DFT-r2SCAN run on Ti5V7 (space group P-3m1) finished: resistivity times mean free path along worst axis = 35.6 ×10⁻¹⁶ Ω m²
DFT-r2SCAN run on Sr2Ag5Zn5 (space group Pmmm) finished: resistivity times mean free path along worst axis = 16.3 ×10⁻¹⁶ Ω m²
DFT-r2SCAN run on LaPtSnH2 (space group P63/mmc) finished: resistivity times mean free path along worst axis = 28.2 ×10⁻¹⁶ Ω m²
DFT-r2SCAN run on Ca2PtCu (space group P21/m) finished: resistivity times mean free path along worst axis = 38.0 ×10⁻¹⁶ Ω m²